[WC] Ba2ZnB2O6 [R-3m]: lowest Γ-point phonon frequency excluding acoustic modes (imaginary reported as negative) = 62.56 cm^-1
[PBEsol] Hf2CS MAX phase [P63/mmc], -1% biaxial strain in the (0001) plane: calculated electronic band gap = 0.00 eV
[HSE06+BSE] K3TeO3F3 [R3], biaxial ε∥ = -3%, (0001) plane: binding energy Eb of the lowest-energy direct exciton = 2.587 eV, lowest optically allowed excitonic transition energy = 3.184 eV
[PET-OMAD-S (machine-learned potential)] Hf3Ta2N5 [C2/m]: average volume per atom = 11.0 Å3/atom